First-principles data

compound & symmetry & system & experiment & functional & remark & result \\
\hline
Zn$_{2}$Cd$_{4}$Se$_{3}$Te$_{3}$ & No. 156 & $\mathrm{Cu_{Cd}}$ center (site 3 of 4), 1 of 12 replaced & - & r²SCAN+D4+SOC & doubtful: it includes the strain energy of another functional's geometry & energy of substitution 1.06 eV \\
Co$_{2}$Ir (001) surface & No. 12 & 5.8 Å slab & - & GAM & - & near-Fermi-level density of states (DOS, window half-width ≈ 0.2 eV) 1.276 states/eV per atom; spin polarization near the Fermi level -58.44 %; largest local spin magnetic moment μ$_{spin}$ 1.997 Bohr magnetons \\
V9Mo2 & C2/m & (110) surface, 4.0 Å film & - & r²SCAN+SOC & - & workfunction 4.00 eV \\
ZnAs2 & P43212 & (100) surface, 8.0 Å film & bulk ZnAs2 (P21/c): band gap 0.92 eV & HISS & - & calculated VBM–CBM gap 0.89 eV \\
Sn$_{5}$Ge$_{7}$ & No. 115 & $\mathrm{Ga_{Ge}}$ center (site 4 of 4), 1 of 14 replaced & - & r²SCAN+SOC & doubtful: it includes the strain energy of another functional's geometry & energy of substitution -0.04 eV \\
Ag$_{3}$PSe$_{4}$ & No. 31 & $\mathrm{Cr_{Ag}}$ center (site 2 of 2), 1 of 12 replaced & - & r2SCAN & - & net spin magnetization integrated over the cell 5 Bohr magnetons; largest local spin magnetic moment μ$_{spin}$ 3.952 Bohr magnetons \\
Pt$_{3}$Rh & No. 221 & - & - & WC & doubtful: it includes the strain energy of another functional's geometry & ΔE$_{f}$ -0.01 eV per atom \\
VRb$_{2}$F$_{4}$ & No. 139 & $\mathrm{Ba_{Rb}}$ center, 1 of 8 replaced & - & PBEsol & - & calculated maximum bandgap in the neighbourhood of the Fermi energy 0.698 eV; calculated energy of the lowest unoccupied state relative to the highest occupied state 0.000 eV \\
Ni6InPdSn3Sb & Pmm2 & - & - & PBEsol & - & near-Fermi-level density of states (DOS, window half-width ≈ 0.4 eV) 0.586 states/eV per atom; Voigt–Reuss–Hill shear modulus 38.63 GPa; VRH Young's modulus 105.8 GPa; highest Γ-point phonon frequency of the simulation cell 271.8 cm-1; mixing energy relative to Ni$_{6}$In$_{2}$Sn$_{3}$Sb and Ni$_{6}$Pd$_{2}$Sn$_{3}$Sb in the Pmm2 structure -11.54 meV atom⁻¹; ν$_{H}$ 0.370 \\
CoMnP$_{6}$ & No. 12 & $\mathrm{P_{i}}$ (q = 0) center, simulation box of 32 atoms & - & HSE06 & - & near-Fermi-level density of states (DOS, window half-width ≈ 0.4 eV) 0.123 states/eV per atom; spin polarization near the Fermi level -51.46 %; net spin magnetization integrated over the cell 4.985 Bohr magnetons; largest local spin magnetic moment μ$_{spin}$ 2.954 Bohr magnetons \\
Co$_{2}$WTi$_{3}$ & No. 123 & $\mathrm{V_{Co}}$ (q = 0) center, simulation box of 24 atoms & - & HSE06 & - & near-Fermi-level density of states (DOS, window half-width ≈ 0.4 eV) 0.580 states/eV per atom \\
In$_{4}$AuRh & No. 123 & - & - & PBEsol & without LO-TO splitting & maximum zone-center phonon frequency (no LO-TO splitting) 181 cm-1 \\